Computed values

Crystal  Symmetry  System  Theory  Remark  Surface energy σ [J m-2]
Na2LiCoH6  P-3m1, no. 164  (11-20) surface plane, 5.0 Å thick layer  DFT (LDA)  doubtful: it includes the strain energy of another functional's geometry  0.5